compound, case, theory, remark, desorption energy of the etch product [eV]
β-ZrF₄(100) with one ZrF₄ adunit, "reaction Zr(OCH3)4* → Zr(OCH3)4(g) at the added Zr atom (originally bonded to 6 F), surface unit cell of 1.54 nm²", rev-vdW-DF2//r2SCAN+rVV10, not checked against measurements, 2.77
fluorinated α-Al₂O₃(0001) with 10.2 F/nm², "reaction AlI* + 2 F* → Al vacancy + AlF2I(g) at a top Al atom (originally bonded to 3 F and 3 O), restructured surface, 1.37 nm² supercell", RPBE//r2SCAN+rVV10, "not checked against measurements; the surface has many rebuilt forms, and lower ones may exist", 2.95